{"formula": "Ti2Mo3", "sg": "R-3m", "case": "(11-20) surface, 8.8 Å film", "xc": "LDA", "work function φ [eV]": 5.0}
{"formula": "TaNiGa", "case": "(110) film, about 12 Å thick", "xc": "r2SCAN", "work function φ [eV]": 4.4}
{"formula": "ZrNb2CN2", "sg": "P-3m1", "case": "(10-10) surface, 5.5 Å film", "xc": "r2SCAN", "work function φ [eV]": 4.2}
{"formula": "CaRhGeSi2", "sg": "I4mm", "case": "(100) surface, 4.2 Å film", "xc": "HSE06", "work function φ [eV]": 4.3}
{"formula": "orthorhombic La3B2N4(100) slab", "sg": "Immm", "case": "5.4 Å thin film", "xc": "N12", "remark": "doubtful: the cells may differ in a second way, such as a distortion that only some of them made, so their differences needn't come from the stated change", "work function φ [eV]": 2.8}
{"formula": "orthorhombic Hf3Pt2PdZnIn2(010) slab", "sg": "Amm2", "case": "19.3 Å thin film", "xc": "HSE06", "work function φ [eV]": 4.3}
{"formula": "La-Ag-Zn compound LaAg2Zn2", "case": "(100) slab, roughly 8 angstroms thick, using the ordered phase's crystallographic axes", "xc": "LDA", "work function φ [eV]": 3.9}
{"formula": "orthorhombic Au-Ag compound Au2Ag(100) slab", "sg": "Cmcm", "case": "10.2 Å thin film", "xc": "HSE06", "remark": "doubtful", "work function φ [eV]": 4.6}